Simulation summary

Task: estimate the DFT-PBEsol result for Al3AsNP (space group No. 156) (-1% biaxial strain in the (0001) plane).
Answer: energy relative to the unstrained cell 1.882 meV/atom and mean in-plane stress, positive in tension -1.592 GPa

Q: What does HSE06@PBE give for GaInSeTe (space group No. 160) (+2.4% biaxial strain in the (0001) plane, other dimensions held) (remark: doubtful: the gap is so narrow that the bands may be crossed or inverted)?
A: The calculated band gap is 0.09 eV.

Task: estimate the PET-OMAD-S (machine-learned potential) result for N7Nb2Ta2Ti3 (space group No. 160) (at 3 GPa).
Answer: volume 9.9 Å³ per atom

Q: What does DFT-PBEsol give for IrRu3 (space group No. 166)?
A: The resistivity times mean free path, ρλ (in the basal plane) is 3.736 10⁻¹⁶ Ω m² and the resistivity times mean free path, ρλ (along c) is 4.568 10⁻¹⁶ Ω m².

Q: What does DFT-PBEsol give for AlMo2Ni (space group No. 25) (at 8 GPa)?
A: The volume is 13.4 Å³ per atom.

Task: estimate the PBE+D3(BJ) result for N2SnZn (space group No. 187).
Answer: density of states within about 0.2 eV of the Fermi level 0.257 states/eV per atom and mean Fermi velocity 3.002 10⁵ m/s

Task: estimate the PW91 result for Cd3Pb3Y2 (space group No. 187).
Answer: volume 29.2 Å³ per atom

Task: estimate the DFT (LDA) result for C2HfMo (space group No. 164).
Answer: volume 11.4 Å³ per atom

Q: What does GW (G0W0@PBEsol) give for MgZnW2O8 (space group P2)?
A: The calculated smallest direct gap is 4.715 eV.

Q: What does DFT-PBE give for Co4ErSi (space group No. 187)?
A: The volume is 13.6 Å³ per atom.

Q: What does DFT (r2SCAN) give for As2Ba2MnO8 (space group No. 12)?
A: The largest spin moment on one atom is 4.530 μB.

Q: What does MACE-MPA-0 (machine-learned potential) give for GaTaN2O (space group C2/m) (remark: without LO-TO splitting)?
A: The highest zone-center phonon is 834 cm⁻¹.

Task: estimate the DFT (r2SCAN) result for F2O9Sn2V4 (space group No. 12).
Answer: calculated gap between filled and empty bands at the mesh's k-points, which can be wider than the band gap (0 if under 0.1 eV) 0.00 eV

Q: What does MACE-MPA-0+D3(BJ) (machine-learned potential) give for BrClV (space group No. 8) (-1% uniaxial strain along [100]) (remark: doubtful)?
A: The energy relative to the unstrained cell is 0.461 meV/atom and the uniaxial stress, positive in tension is -0.634 GPa.

Q: What does PBE+U give for Ni2NbAsO7 (space group Cm)?
A: The lattice constant a is 6.361 Å, the lattice constant b is 8.864 Å, the lattice constant c is 5.145 Å and the β of the conventional cell is 99.70 °.

Task: estimate the CHGNet 0.3.0 (machine-learned potential) result for F6SnTl2 (space group No. 164) (on the lattice of Cs2SnF6).
Answer: elastic constant C11 19.29 GPa, elastic constant C12 6.38 GPa, elastic constant C13 5.56 GPa, elastic constant C33 18.55 GPa and elastic constant C44 -1.86 GPa

Q: What does PET-OMAD-S (machine-learned potential) give for epsilon-H2Ti (space group No. 139) (+0.8% biaxial strain in the (001) plane)?
A: The lowest optical phonon at the zone centre (negative if imaginary) is 1140 cm⁻¹.

Task: estimate the DFT-PBEsol result for CuAu-ordered Ga2SbAs (space group P-4m2) (+2.25% biaxial strain in the (100) plane) (remark: without LO-TO splitting).
Answer: highest zone-center phonon 237 cm⁻¹

Task: estimate the DFT-PBE result for AsCs2INi (space group No. 46).
Answer: calculated band gap 0.00 eV

Task: estimate the GFN1-xTB (tight binding) result for C7Si (space group No. 215).
Answer: shear modulus (Hill average) 282.6 GPa, Young's modulus (Hill average) 683.9 GPa, elastic constant C11 677.3 GPa, elastic constant C12 251.3 GPa, elastic constant C44 341.4 GPa and Poisson's ratio (Hill average) 0.210

Task: estimate the DFT-PBE result for příbramite (CuSbSe2) (space group Pnma).
Answer: calculated band gap 0.54 eV
As measured, it has an optical gap of 1.05 eV.

Task: estimate the MACE-MPA-0 (machine-learned potential) result for Ca3VCAs2 (space group P-6m2) (remark: without LO-TO splitting).
Answer: highest zone-center phonon 307 cm⁻¹

Task: estimate the rigid-ion Morse (force field) result for O8SiTiZr2 (space group No. 82) (remark: without LO-TO splitting).
Answer: highest zone-center phonon 886 cm⁻¹

Task: estimate the GLLB-SC result for HfSe4Zr (space group No. 115) (remark: doubtful).
Answer: hole mass (harmonic mean over directions) 0.531 m_e